{"compound": "CoRu7", "space_group": "P-6m2", "method": "r2SCAN", "shear modulus [GPa]": 175, "Young's modulus [GPa]": 442}